transition-state theory on r²SCAN+rVV10 run on otherwise clean Si(001) 2×1 surface with one Ge atom in the nearest equivalent outermost-layer site not bonded to the site, reaction SiH2Cl* → SiH2* + Cl* (decomposition of an adsorbed fragment; the group's Cl moves to a surface Si atom that is three or more bonds from its site, and its Si atom bonds to a surface Si atom that is two bonds from its site) at the two atoms of one dimer (Si-SiH2Cl and Si-Cl), lateral cell area of 2.36 nm² (remark: this method missed its lab check on barriers; the path was followed in a higher electronic state) finished: log10 of the rate constant of crossing the barrier in s⁻¹ (400 °C) = 6.6, log10 of the rate constant of crossing the barrier in s⁻¹ (600 °C) = 7.8, log10 of the rate constant of crossing the barrier in s⁻¹ (800 °C) = 8.6, log10 of the rate constant of crossing the barrier in s⁻¹ (1000 °C) = 9.2
transition-state theory on r²SCAN+rVV10 run on α-quartz SiO2(10-10) with 7.6 vicinal silanols per nm², etch step (*O)3Si(OH) + HF(g) + NH3(g) → (*O)2SiF(OH) + *OH + NH3(g) (HF breaking the Si-O back bond, with NH3 as the proton's relay), 1.31 nm² slab model (remark: this method missed its lab check on barriers; the products lie above the transition state) finished: log10 of the rate constant of crossing the barrier in s⁻¹ (from the adsorbed state, 25 °C) = -10.8, log10 of the rate constant of crossing the barrier in s⁻¹ (from the adsorbed state, 250 °C) = -1.0, log10 of the rate constant of crossing the barrier in s⁻¹ (from the adsorbed state, 600 °C) = 4.2